DFT results

amorphous In-Ga-Zn oxide (In:Ga:Zn = 2:3:1), O atom (bonded to 2 In and 1 Ga; 3.58 Å from the defect) at an O vacancy (charge +2; the missing O was bonded to 1 In and 2 Ga; nearest metals Ga at 2.3 Å, Ga at 2.4 Å, In at 2.6 Å, Zn at 2.8 Å and Ga at 3.1 Å); LAK on r2SCAN geometries (remark: such values missed their lab check; a learned potential made the glass; includes a lasting rearrangement of the glass); nuclear quadrupole coupling constant C_Q of ¹⁷O: 4.55 MHz
a-InGaZnO (In:Ga:Zn = 1:3:2), O atom (bonded to 1 In and 2 Ga at 1.85 to 2.34 Å), defect-free, melt-quenched sample 6; r2SCAN with semicore states (remark: such values missed their lab check; a learned potential made the glass); nuclear quadrupole coupling constant C_Q of ¹⁷O: 5.15 MHz
amorphous In-Zn oxide (In:Zn = 5:1), O atom (bonded to 4 In; 3.02 Å from the defect) at an O vacancy (charge +2; the missing O was bonded to 2 In and 1 Zn; nearest metals Zn at 2.3 Å, In at 2.5 Å, In at 2.9 Å, Zn at 3.2 Å and In at 3.2 Å); LAK on r2SCAN geometries (remark: such values missed their lab check; a learned potential made the glass; the sign means little, as η is near 1); nuclear quadrupole coupling constant C_Q of ¹⁷O: -1.82 MHz
amorphous In-Ga oxide (In:Ga = 1:2), O atom (bonded to 1 In and 2 Ga; 2.22 Å from the defect) at an O vacancy holding one H (charge -1; as H on metal; the missing O was bonded to 2 In and 2 Ga; nearest metals In at 1.8 Å, Ga at 2.0 Å, In at 2.1 Å, Ga at 2.5 Å and Ga at 3.7 Å); DFT (r2SCAN) (remark: such values missed their lab check; a learned potential made the glass; metals trap two of the electrons, and in HSE06 such forms are almost never as stable as charge +1); nuclear quadrupole coupling constant C_Q of ¹⁷O: 5.31 MHz; asymmetry parameter of the nuclear quadrupole interaction: 0.41
a-GaZnO (Ga:Zn = 5:1), O atom (bonded to 2 Ga and 1 Zn; 3.65 Å from the defect) at interstitial H (charge -1; as a hydroxyl; nearest metals Ga at 2.4 Å, Ga at 2.6 Å, Zn at 2.7 Å, Ga at 3.0 Å and Ga at 3.2 Å); HSE06 on r2SCAN geometries (remark: such values missed their lab check; a learned potential made the glass; metals trap two of the electrons; includes a lasting rearrangement of the glass); nuclear quadrupole coupling constant C_Q of ¹⁷O: 5.56 MHz
a-InGaZnO (In:Ga:Zn = 2:1:2), O atom (neighbours Ga at 1.89 Å (which has 5 O), Zn at 2.07 Å (3 O), Zn at 2.07 Å (4 O), Zn at 2.12 Å (5 O), Zn at 2.32 Å (4 O); 3.16 Å from the defect) at an O vacancy (charge 0; the missing O was bonded to 1 Ga and 3 Zn; nearest metals Zn at 1.2 Å, Ga at 1.9 Å, Zn at 2.3 Å, Zn at 2.6 Å and Zn at 3.6 Å); LAK on r2SCAN geometries (remark: such values missed their lab check; a learned potential made the glass); nuclear quadrupole coupling constant C_Q of ¹⁷O: -2.78 MHz; asymmetry parameter of the nuclear quadrupole interaction: 0.65
amorphous InGaZnO₄, O atom (bonded to 3 In and 1 Zn; 2.61 Å from the defect) at an O vacancy holding two H (charge 0; as one H on metal and a hydroxyl; the missing O was bonded to 3 In; nearest metals In at 2.0 Å, In at 2.2 Å, In at 2.3 Å, Zn at 3.0 Å and In at 3.2 Å); DFT (r2SCAN) (remark: such values missed their lab check; a learned potential made the glass; includes a lasting rearrangement of the glass); nuclear quadrupole coupling constant C_Q of ¹⁷O: 1.72 MHz; asymmetry parameter of the nuclear quadrupole interaction: 0.78
a-InGaO (In:Ga = 1:1), O atom (bonded to 3 In; 2.61 Å from the defect) at an O vacancy (charge +2; the missing O was bonded to 2 In and 1 Ga; nearest metals In at 2.3 Å, In at 2.4 Å, Ga at 3.3 Å, In at 3.4 Å and In at 3.6 Å); HSE06 on r2SCAN geometries (remark: such values missed their lab check; a learned potential made the glass); nuclear quadrupole coupling constant C_Q of ¹⁷O: 5.26 MHz
amorphous In-Zn oxide (In:Zn = 1:1), O atom (bonded to 1 In and 2 Zn; 1.98 Å from the defect) at interstitial H (charge -1; as a hydroxyl; nearest metals Zn at 2.5 Å, In at 2.6 Å, In at 2.8 Å, Zn at 2.8 Å and In at 3.5 Å); LAK on r2SCAN geometries (remark: such values missed their lab check; a learned potential made the glass; it may ionize in a larger cell; metals trap two of the electrons, and in HSE06 such forms are almost never as stable as charge +1; includes a lasting rearrangement of the glass); nuclear quadrupole coupling constant C_Q of ¹⁷O: 3.11 MHz
a-InGaZnO (In:Ga:Zn = 3:2:1), O atom (bonded to 1 In, 1 Ga and 2 Zn; 2.76 Å from the defect) at an O vacancy with one H 2.9 Å away (charge -1; as H on metal; the missing O was bonded to 1 In, 1 Ga and 2 Zn; the metals nearest to the vacant site are Ga at 1.7 Å, In at 1.9 Å, Zn at 2.2 Å, Zn at 2.3 Å and In at 3.6 Å); HSE06 on r2SCAN geometries (remark: such values missed their lab check; a learned potential made the glass; it may ionize in a larger cell; metals trap two of the electrons, and in HSE06 such forms are almost never as stable as charge +1); nuclear quadrupole coupling constant C_Q of ¹⁷O: -4.47 MHz
a-InGaO (In:Ga = 2:1), O atom (bonded to 3 In and 1 Ga at 1.90 to 2.32 Å), defect-free, melt-quenched sample 3; r2SCAN with semicore states (remark: such values missed their lab check; a learned potential made the glass; the sign means little, as η is near 1); nuclear quadrupole coupling constant C_Q of ¹⁷O: -1.88 MHz
a-InGaZnO (In:Ga:Zn = 1:3:6), O atom (bonded to 1 Ga and 2 Zn; 3.95 Å from the defect) at an O vacancy holding one H (charge +1; as H on metal; the missing O was bonded to 1 Ga and 3 Zn; nearest metals Ga at 1.7 Å, Zn at 2.0 Å, Zn at 2.1 Å, Zn at 2.6 Å and Zn at 3.4 Å); DFT (r2SCAN) (remark: such values missed their lab check; a learned potential made the glass); nuclear quadrupole coupling constant C_Q of ¹⁷O: 5.35 MHz; asymmetry parameter of the nuclear quadrupole interaction: 0.25
amorphous In-Ga-Zn oxide (In:Ga:Zn = 2:1:1), O atom (bonded to 1 In, 2 Ga and 1 Zn; to 2 Ga and 1 Zn without the defect; 3.09 Å from the defect) at interstitial H (charge +1; as a hydroxyl; nearest metals Ga at 2.4 Å, Ga at 2.6 Å, Ga at 2.8 Å, In at 3.1 Å and Zn at 3.1 Å); LAK on r2SCAN geometries (remark: such values missed their lab check; a learned potential made the glass); nuclear quadrupole coupling constant C_Q of ¹⁷O: -3.58 MHz
a-InGaZnO (In:Ga:Zn = 3:1:1), O atom (bonded to 3 In and 1 Zn; 3.71 Å from the defect) at interstitial H (charge +1; as a hydroxyl; nearest metals Ga at 2.4 Å, In at 2.6 Å, In at 2.7 Å, Zn at 2.8 Å and In at 3.0 Å); HSE06 on r2SCAN geometries (remark: such values missed their lab check; a learned potential made the glass); nuclear quadrupole coupling constant C_Q of ¹⁷O: 2.93 MHz
a-InGaZnO (In:Ga:Zn = 1:4:1), O atom (bonded to 2 Ga and 1 Zn at 1.82 to 2.00 Å), defect-free, melt-quenched sample 3; r2SCAN with semicore states (remark: such values missed their lab check; a learned potential made the glass); nuclear quadrupole coupling constant C_Q of ¹⁷O: 5.88 MHz
a-InZnO (In:Zn = 1:2), O atom (bonded to 1 In and 3 Zn; 2.86 Å from the defect) at an O vacancy (charge 0; the missing O was bonded to 2 In and 2 Zn; nearest metals Zn at 1.5 Å, Zn at 1.6 Å, In at 2.3 Å, In at 2.6 Å and Zn at 2.9 Å); DFT (r2SCAN) (remark: such values missed their lab check; a learned potential made the glass); nuclear quadrupole coupling constant C_Q of ¹⁷O: -2.50 MHz; asymmetry parameter of the nuclear quadrupole interaction: 0.77
amorphous In-Zn oxide (In:Zn = 1:3), O atom (bonded to 1 In and 3 Zn; 3.23 Å from the defect) at an O vacancy (charge 0; the missing O was bonded to 2 In and 1 Zn; nearest metals In at 2.0 Å, In at 2.1 Å, Zn at 2.6 Å, Zn at 2.8 Å and Zn at 3.4 Å); LAK on r2SCAN geometries (remark: such values missed their lab check; a learned potential made the glass; it may ionize in a larger cell); nuclear quadrupole coupling constant C_Q of ¹⁷O: 1.93 MHz
a-InGaO (In:Ga = 1:5), O atom (bonded to 3 Ga; 3.77 Å from the defect) at an O vacancy holding one H (charge +1; as H on metal; the missing O was bonded to 3 Ga; nearest metals Ga at 1.9 Å, Ga at 2.2 Å, Ga at 2.5 Å, Ga at 3.4 Å and Ga at 3.4 Å); DFT (r2SCAN) (remark: such values missed their lab check; a learned potential made the glass; includes a lasting rearrangement of the glass); nuclear quadrupole coupling constant C_Q of ¹⁷O: 5.39 MHz; asymmetry parameter of the nuclear quadrupole interaction: 0.53
a-InGaO (In:Ga = 3:1), O atom (bonded to 3 In; 3.79 Å from the defect) at an O vacancy (charge 0; the missing O was bonded to 4 In; nearest metals In at 1.8 Å, In at 2.0 Å, In at 2.4 Å, In at 2.6 Å and In at 3.3 Å); DFT (r2SCAN) (remark: such values missed their lab check; a learned potential made the glass; it may ionize in a larger cell); nuclear quadrupole coupling constant C_Q of ¹⁷O: 4.53 MHz; asymmetry parameter of the nuclear quadrupole interaction: 0.54
amorphous In-Ga-Zn oxide (In:Ga:Zn = 2:1:3), O atom (bonded to 1 In and 2 Zn; 3.55 Å from the defect) at interstitial H (charge -1; as H on metal; nearest metals Ga at 1.6 Å, In at 2.1 Å, In at 2.9 Å, Zn at 3.4 Å and Ga at 3.7 Å); DFT (r2SCAN) (remark: such values missed their lab check; a learned potential made the glass; usually not the lowest form at this charge; includes a lasting rearrangement of the glass); nuclear quadrupole coupling constant C_Q of ¹⁷O: 3.70 MHz; asymmetry parameter of the nuclear quadrupole interaction: 0.65
amorphous In-Ga-Zn oxide (In:Ga:Zn = 3:1:2), O atom (bonded to 1 In, 1 Ga and 1 Zn; 4.00 Å from the defect) at interstitial H (charge -1; as H on metal; nearest metals In at 1.8 Å, Zn at 2.0 Å, Ga at 2.7 Å, In at 2.8 Å and Zn at 2.9 Å); LAK on r2SCAN geometries (remark: such values missed their lab check; a learned potential made the glass; usually not the lowest form at this charge; includes a lasting rearrangement of the glass); nuclear quadrupole coupling constant C_Q of ¹⁷O: 3.75 MHz
a-InGaZnO (In:Ga:Zn = 1:2:1), O atom (bonded to 2 Ga and 1 Zn; 3.13 Å from the defect) at an O vacancy (charge +2; the missing O was bonded to 2 In and 1 Ga; nearest metals Ga at 2.4 Å, In at 2.4 Å, In at 2.4 Å, Zn at 3.0 Å and In at 3.6 Å); LAK on r2SCAN geometries (remark: such values missed their lab check; a learned potential made the glass); nuclear quadrupole coupling constant C_Q of ¹⁷O: -4.54 MHz
a-InZnO (In:Zn = 2:1), O atom (bonded to 4 In at 2.10 to 2.26 Å), defect-free, melt-quenched sample 6; r2SCAN with semicore states (remark: such values missed their lab check; a learned potential made the glass); nuclear quadrupole coupling constant C_Q of ¹⁷O: 3.83 MHz
a-InGaZnO (In:Ga:Zn = 4:1:1), O atom (bonded to 2 In and 1 Ga; 2.30 Å from the defect) at interstitial H (charge +1; as a hydroxyl; nearest metals Ga at 2.3 Å, Ga at 2.6 Å, In at 2.7 Å, Zn at 3.2 Å and In at 3.2 Å); HSE06 on r2SCAN geometries (remark: such values missed their lab check; a learned potential made the glass); nuclear quadrupole coupling constant C_Q of ¹⁷O: 5.19 MHz